Computed values

crystal; space group; system; method; remark; result
BeS; P-3m1; -3% biaxial strain in the (0001) plane, other dimensions held; r2SCAN+D3(BJ); -; softest optical mode frequency at q = 0 (negative if unstable) 176.4 1/cm
FrAgF5; C2/m; +2% biaxial strain in the (010) plane; PET-MAD-S 1.6 (machine-learned potential); -; softest optical mode frequency at q = 0 (negative if unstable) -89.64 1/cm
orthorhombic La₃P₂Se; Immm, #71; keeping the La₃P₂S lattice; MACE-MPA-0 (machine-learned potential); -; softest optical mode frequency at q = 0 (negative if unstable) 85.52 1/cm
orthorhombic ordered Ga₀.₅Al₀.₂₅In₀.₂₅P; Amm2, #38; -; HSE06; -; softest optical mode frequency at q = 0 (negative if unstable) 68.93 1/cm
trigonal AlClS; P3m1, #156; +0.5% [11̄00] uniaxial strain; rVV10; -; softest optical mode frequency at q = 0 (negative if unstable) 75.96 1/cm
Cs4BeAs2; R-3m; -; SG4; -; softest optical mode frequency at q = 0 (negative if unstable) 31.43 1/cm
SnSe2O6; P21/c; +2.4% biaxial strain in the (100) plane, other dimensions held; SevenNet-l3i5 (machine-learned potential); -; softest optical mode frequency at q = 0 (negative if unstable) 31.58 1/cm
monoclinic C₂O₂Rb; C2/m, #12; -; PBEsol; -; "softest optical mode frequency at q = 0 (negative if unstable) 63.98 1/cm; mean electronic dielectric constant ε_∞ 2.664; directionally averaged long-wavelength refractive index 1.632"
CsLaSeTe; R3m; -; PET-OMAD-S (machine-learned potential); -; "softest optical mode frequency at q = 0 (negative if unstable) 51.83 1/cm; orientation-averaged phonon thermal conductivity at 300 K 1.328 W/mK; lattice thermal conductivity perpendicular to the c axis at 300 K 1.371 W/mK; c-axis lattice thermal conductivity at 300 K 1.243 W/mK; directionally averaged lattice thermal conductivity at 300 K without isotope scattering 1.332 W/mK"
tetragonal CuTi₂W; P4/mmm, #123; -; EAM (force field); doubtful: it relaxed to a cell whose proportions differ from the given one's by over 8%; softest optical mode frequency at q = 0 (negative if unstable) 133.8 1/cm
monoclinic BrClFr; C2/m, #12; at p = 3 GPa; PBEsol; -; "softest optical mode frequency at q = 0 (negative if unstable) 20.48 1/cm; mean electronic dielectric constant ε_∞ 4.054; directionally averaged long-wavelength refractive index 2.013"
WMoSiGe3; Cm; +1% uniaxial strain along [100]; r2SCAN; -; softest optical mode frequency at q = 0 (negative if unstable) 122.2 1/cm
RbZn2BO3Cl2; R32; at 6 GPa; r2SCAN+D4; -; "softest optical mode frequency at q = 0 (negative if unstable) -25.16 1/cm; mean electronic dielectric constant ε_∞ 2.721; directionally averaged long-wavelength refractive index 1.649; extraordinary minus ordinary refractive index -0.051"
Rb2SrCd2S4; C2/m; +2% biaxial strain in the (001) plane; PBEsol; -; "softest optical mode frequency at q = 0 (negative if unstable) 42.43 1/cm; mean electronic dielectric constant ε_∞ 4.536; directionally averaged long-wavelength refractive index 2.130"
rhombohedral GaHf₂Mn₃; R3̄m, #166; +1% (0001) biaxial strain; PET-OMat-S (machine-learned potential); -; softest optical mode frequency at q = 0 (negative if unstable) 115.5 1/cm
tetragonal AgAuBaMg₂; I4mm, #107; -; PET-OMat-S (machine-learned potential); -; softest optical mode frequency at q = 0 (negative if unstable) 65.11 1/cm
monoclinic CdClSb; P2₁/m, #11; -; PET-OMAD-S+D3(BJ) (machine-learned potential); doubtful: this method may have relaxed the cell to another structure than the given one; softest optical mode frequency at q = 0 (negative if unstable) 36.17 1/cm
trigonal Ba₃O₉SrTa₂; P3̄m1, #164; +2.4% (101̄0) biaxial strain; PET-OMat-S (machine-learned potential); -; softest optical mode frequency at q = 0 (negative if unstable) -84.28 1/cm
rhombohedral AlBiO₃; R3c, #161; +0.8% (112̄0) biaxial strain; r2SCAN; -; "softest optical mode frequency at q = 0 (negative if unstable) 71.02 1/cm; mean electronic dielectric constant ε_∞ 5.359; directionally averaged long-wavelength refractive index 2.315"
TaNbGe; Fmmm; -; HSE06; -; softest optical mode frequency at q = 0 (negative if unstable) 38.31 1/cm
rhombohedral F₆NiSr; R3̄m, #166; -3% (112̄0) biaxial strain; PBEsol; -; "softest optical mode frequency at q = 0 (negative if unstable) -50.43 1/cm; mean electronic dielectric constant ε_∞ 3.427; directionally averaged long-wavelength refractive index 1.851"
tetragonal Al₅As₃N₂; I4̄m2, #119; keeping the Ga₅N₂As₃ lattice; PET-OMat-S (machine-learned potential); -; softest optical mode frequency at q = 0 (negative if unstable) 75.91 1/cm
tetragonal ordered Cd₀.₂₅Zn₀.₇₅Te; P4̄m2, #115; (001) in-plane biaxial strain of +1.6%, no out-of-plane cell relaxation; r2SCAN; -; "softest optical mode frequency at q = 0 (negative if unstable) 39.77 1/cm; mean electronic dielectric constant ε_∞ 7.868; directionally averaged long-wavelength refractive index 2.805"
hexagonal nitrogen (N); P6₃/mmc, #194; -; rev-vdW-DF2; -; softest optical mode frequency at q = 0 (negative if unstable) -51.75 1/cm
YRhC2; Amm2; -2% uniaxial strain along [010]; r2SCAN; -; softest optical mode frequency at q = 0 (negative if unstable) 147.4 1/cm
cubic Co₂GaGe; Fm3̄m, #225; +1.5% (001) biaxial strain; HSE06; -; softest optical mode frequency at q = 0 (negative if unstable) 188.3 1/cm
hexagonal Hf₃ScZr₂; P6̄2m, #189; -; PET-OMat-S (machine-learned potential); -; softest optical mode frequency at q = 0 (negative if unstable) 93.58 1/cm
tetragonal Ni₂RuW; P4/mmm, #123; -; PBEsol; -; "softest optical mode frequency at q = 0 (negative if unstable) 134.4 1/cm; ab-plane electron-phonon resistivity at 300 K 20.08 μΩ·cm; e-ph resistivity at 300 K (I ∥ c) 18.76 μΩ·cm; e-ph coupling constant 0.313; electron MFP at 300 K 7.770 nm"
RbSr2TaO5; Immm; -; r2SCAN; -; "softest optical mode frequency at q = 0 (negative if unstable) 77.12 1/cm; orientation-averaged phonon thermal conductivity at 300 K 4.414 W/mK; directionally averaged lattice thermal conductivity at 300 K without isotope scattering 4.427 W/mK"
anti-La2O3-type magnesium nitride; -; -; r2SCAN; -; softest optical mode frequency at q = 0 (negative if unstable) 211.3 1/cm
RbAgSb2S4; C2; on the lattice of RbKSb2S4; MACE-MPA-0 (machine-learned potential); doubtful: a control may not isolate what it is meant to, or may not be quite as described; softest optical mode frequency at q = 0 (negative if unstable) -70.46 1/cm
tetragonal Cu₂KO₄V; I4̄2m, #121; -; AM05; -; softest optical mode frequency at q = 0 (negative if unstable) 43.32 1/cm